Computed values

- the reaction Rh(CH2CHCH2)(CO)2* → Rh(CO)2* + CH2CHCH2* on Rh(211) precovered with 7.5 NH per nm², 1.07 nm² cell: harmonic transition-state theory on r2SCAN+rVV10//rev-vdW-DF2 (remark: the same calculation in rev-vdW-DF2 missed its lab check on clean surfaces' barriers; the layer rearranges into a higher form than its reference, and a lower one may exist; the slab's lower magnetic state isn't used; may be too fast, as any rise to the separated fragments isn't counted) decadic logarithm of the forward rate coefficient in s⁻¹ at 200 °C 8.2, decadic logarithm of the forward rate coefficient in s⁻¹ at 300 °C 9.1, decadic logarithm of the forward rate coefficient in s⁻¹ at 400 °C 9.7, decadic logarithm of the reactive sticking coefficient at 300 °C in the absence of blocking by the layer 0.0
- CH₃C(C)(CH₃)NH₂* dissociation into CH₃C(C)CH₃* and NH₂* on W(110): harmonic transition-state theory on rev-vdW-DF2 (remark: this method missed its lab check on barriers) decadic logarithm of the forward rate coefficient in s⁻¹ at 200 °C 5.5, decadic logarithm of the forward rate coefficient in s⁻¹ at 300 °C 6.9, decadic logarithm of the forward rate coefficient in s⁻¹ at 400 °C 7.9, log₁₀(k_−1/s⁻¹), reverse step, per site with θ = 1 for each reacting adsorbate, T = 300 °C 0.3
- TiF₄* + SiCl₃* → TiF₃* + SiCl₃F* on Si/Ti-terminated C54-phase TiSi₂(131), indexed in the a < b < c setting: harmonic transition-state theory on r2SCAN+rVV10//rev-vdW-DF2 (remark: the same calculation in rev-vdW-DF2 missed its lab check on barriers; further bonds break past the saddle) log10 k_fwd (s⁻¹ per site, unit coverages) at 200 °C -1.7, log10 k_fwd (s⁻¹ per site, unit coverages) at 300 °C 0.8, log10 k_fwd (s⁻¹ per site, unit coverages) at 400 °C 2.5, log₁₀(k_−1/s⁻¹), reverse step, per site with θ = 1 for each reacting adsorbate, T = 300 °C 10.0
- SiH₃N(CH₃)₂* → N(CH₃)₂* + SiH₃* on tetragonal WSi₂(112) (Si-terminated) with 12.9 O/nm² preadsorbed, slab area 1.24 × 10⁻¹⁴ cm² per cell: harmonic transition-state theory on r2SCAN+rVV10//rev-vdW-DF2 (remark: the same calculation in rev-vdW-DF2 missed its lab check on clean surfaces' barriers; the surface itself rearranges; may include a further rebuilding of the surface; may be too fast, as any rise to the separated fragments isn't counted) decadic logarithm of the forward rate coefficient in s⁻¹ at 200 °C -7.7, decadic logarithm of the forward rate coefficient in s⁻¹ at 300 °C -4.1, decadic logarithm of the forward rate coefficient in s⁻¹ at 400 °C -1.5, decadic logarithm of the reactive sticking coefficient at 300 °C in the absence of blocking by the layer -9.6
- transfer of one hydrogen atom from SiH₂I₂* to the surface, leaving SiHI₂*, on NiSi(111) (Ni/Si-terminated, 2.6 preadsorbed PF₃/nm²), slab area 1.16 × 10⁻¹⁴ cm² per cell: harmonic transition-state theory on rev-vdW-DF2 (remark: this method missed its lab check on clean surfaces' barriers; it may split as it lands; the barrier may be too high, as the path starts above the reactants' lowest state; the layer rearranges into a higher form than its reference, and a lower one may exist) decadic logarithm of the forward rate coefficient in s⁻¹ at 200 °C 6.2, decadic logarithm of the forward rate coefficient in s⁻¹ at 300 °C 7.2, decadic logarithm of the forward rate coefficient in s⁻¹ at 400 °C 7.9
- reaction Ru(CH2CHCHCH2)(PhEt)* → Ru(PhEt)* + CH2CHCHCH2* on Ru(10-11), PhEt: ethylbenzene: harmonic transition-state theory on rev-vdW-DF2 (remark: this method missed its lab check on barriers; an adsorbate's ring lies on the surface, and has nearly left its metal) decadic logarithm of the forward rate coefficient in s⁻¹ at 200 °C 11.3, decadic logarithm of the forward rate coefficient in s⁻¹ at 300 °C 11.6, decadic logarithm of the forward rate coefficient in s⁻¹ at 400 °C 11.8
- reaction SiH₃CH₃* → CH₃* + SiH₃* on Ru/Si-terminated CsCl-type RuSi(110) precovered with 14.4 Si per nm², slab area 0.97 × 10⁻¹⁴ cm² per cell: harmonic transition-state theory on rev-vdW-DF2 (remark: this method missed its lab check on clean surfaces' barriers) decadic logarithm of the forward rate coefficient in s⁻¹ at 200 °C -9.5, decadic logarithm of the forward rate coefficient in s⁻¹ at 300 °C -5.8, decadic logarithm of the forward rate coefficient in s⁻¹ at 400 °C -3.3, log10 of the reactive uptake coefficient per gas-surface collision at T = 300 °C -18.2
- the reaction SiH3Cl* → SiH2Cl* + H* on Si-terminated tetragonal MoSi2(112) precovered with 3.6 (Cp) per nm², 1.65 nm² cell: harmonic transition-state theory on r2SCAN+rVV10//rev-vdW-DF2 (remark: the same calculation in rev-vdW-DF2 missed its lab check on clean surfaces' barriers; the layer rearranges into a higher form than its reference, and a lower one may exist; the search may have missed a lower arrangement of the layer) decadic logarithm of the forward rate coefficient in s⁻¹ at 200 °C 3.7, decadic logarithm of the forward rate coefficient in s⁻¹ at 300 °C 5.1, decadic logarithm of the forward rate coefficient in s⁻¹ at 400 °C 6.0, log₁₀(k_−1/s⁻¹), reverse step, per site with θ = 1 for each reacting adsorbate, T = 300 °C 5.4, decadic logarithm of the reactive sticking coefficient at 300 °C in the absence of blocking by the layer -8.1
- the reaction Ir(cyclo[C(CH2)CHCHCHCH])* → Ir* + cyclo[C(CH2)CHCHCHCH]* on Ir(100): harmonic transition-state theory on optB88-vdW//rev-vdW-DF2 (remark: the same calculation in rev-vdW-DF2 missed its lab check on barriers; an adsorbate's ring lies on the surface, and has nearly left its metal) decadic logarithm of the forward rate coefficient in s⁻¹ at 200 °C -2.2, decadic logarithm of the forward rate coefficient in s⁻¹ at 300 °C 0.5, decadic logarithm of the forward rate coefficient in s⁻¹ at 400 °C 2.4
- surface step H₂O* + Cl* → HCl* + OH* on an Mo(321) slab carrying 7.2 preadsorbed Cl atoms per nm², slab area 1.11 × 10⁻¹⁴ cm² per cell: harmonic transition-state theory on optB88-vdW//rev-vdW-DF2 (remark: the same calculation in rev-vdW-DF2 missed its lab check on clean surfaces' barriers) log10 k_fwd (s⁻¹ per site, unit coverages) at 200 °C 4.9, log10 k_fwd (s⁻¹ per site, unit coverages) at 300 °C 6.2, log10 k_fwd (s⁻¹ per site, unit coverages) at 400 °C 7.2, log₁₀(k_−1/s⁻¹), reverse step, per site with θ = 1 for each reacting adsorbate, T = 300 °C 9.9
- the reaction SiIOH* → OH* + SiI* on Si-terminated Mo5Si3(110): harmonic transition-state theory on rev-vdW-DF2 (remark: this method missed its lab check on barriers; the barrier may be too low, as DFT didn't follow the whole path) decadic logarithm of the forward rate coefficient in s⁻¹ at 200 °C 3.6, decadic logarithm of the forward rate coefficient in s⁻¹ at 300 °C 5.1, decadic logarithm of the forward rate coefficient in s⁻¹ at 400 °C 6.1, log₁₀(k_−1/s⁻¹), reverse step, per site with θ = 1 for each reacting adsorbate, T = 300 °C 6.9
- dissociation of adsorbed AlCl₃ into adsorbed AlCl₂ and Cl on Al/Ir-terminated IrAl(110) at a preadsorbed Ir coverage of 15.6 nm⁻², slab area 1.02 × 10⁻¹⁴ cm² per cell: harmonic transition-state theory on optB88-vdW//rev-vdW-DF2 (remark: the same calculation in rev-vdW-DF2 missed its lab check on clean surfaces' barriers; an adsorbed state may be short-lived; may be too fast, as any rise to the separated fragments isn't counted) decadic logarithm of the forward rate coefficient in s⁻¹ at 200 °C 10.3, decadic logarithm of the forward rate coefficient in s⁻¹ at 300 °C 10.7, decadic logarithm of the forward rate coefficient in s⁻¹ at 400 °C 11.0
- elementary step CH₃C(CH₂)OH* → CH₃C(CH)OH* + H* at the Al/Ru-terminated (110) surface of RuAl: harmonic transition-state theory on RPBE//rev-vdW-DF2 decadic logarithm of the forward rate coefficient in s⁻¹ at 200 °C 12.0, decadic logarithm of the forward rate coefficient in s⁻¹ at 300 °C 12.2, decadic logarithm of the forward rate coefficient in s⁻¹ at 400 °C 12.4, log₁₀(k_−1/s⁻¹), reverse step, per site with θ = 1 for each reacting adsorbate, T = 300 °C 8.1, log10 of the reactive uptake coefficient per gas-surface collision at T = 300 °C -3.7
- reaction AlH3(N(CH3)3)* → AlH3* + N(CH3)3* on Al/Rh-terminated RhAl(110) precovered with 15.8 Rh per nm², slab area 1.01 × 10⁻¹⁴ cm² per cell: harmonic transition-state theory on r2SCAN+rVV10//rev-vdW-DF2 (remark: the same calculation in rev-vdW-DF2 missed its lab check on clean surfaces' barriers; an adsorbed state may be short-lived; it may split as it lands; only an estimate, as no saddle converged; may be too fast, as any rise to the separated fragments isn't counted) decadic logarithm of the forward rate coefficient in s⁻¹ at 200 °C -5.7, decadic logarithm of the forward rate coefficient in s⁻¹ at 300 °C -2.4, decadic logarithm of the forward rate coefficient in s⁻¹ at 400 °C -0.1
- CH₃N(CH₃)CH₂CH₂NCH₂* fragmentation step giving CH₃N(CH₃)CH₂CH₂N* + CH₂* on a CoSi₂(110) slab with an Co/Si mixed termination: harmonic transition-state theory on r2SCAN+rVV10//rev-vdW-DF2 (remark: the same calculation in rev-vdW-DF2 missed its lab check on barriers) decadic logarithm of the forward rate coefficient in s⁻¹ at 200 °C 5.6, decadic logarithm of the forward rate coefficient in s⁻¹ at 300 °C 6.9, decadic logarithm of the forward rate coefficient in s⁻¹ at 400 °C 7.8, log₁₀(k_−1/s⁻¹), reverse step, per site with θ = 1 for each reacting adsorbate, T = 300 °C -2.2, log10 of the reactive uptake coefficient per gas-surface collision at T = 300 °C 0.0
- H atom transfer from adsorbed CH₃CH₂CH₃ to the Al-terminated Ni₂Al₃(101̄1) surface, leaving CH₃CHCH₃*: harmonic transition-state theory on rev-vdW-DF2 (remark: this method missed its lab check on barriers) decadic logarithm of the forward rate coefficient in s⁻¹ at 200 °C 2.4, decadic logarithm of the forward rate coefficient in s⁻¹ at 300 °C 4.1, decadic logarithm of the forward rate coefficient in s⁻¹ at 400 °C 5.2, log₁₀(k_−1/s⁻¹), reverse step, per site with θ = 1 for each reacting adsorbate, T = 300 °C 0.6, log10 of the reactive uptake coefficient per gas-surface collision at T = 300 °C -8.3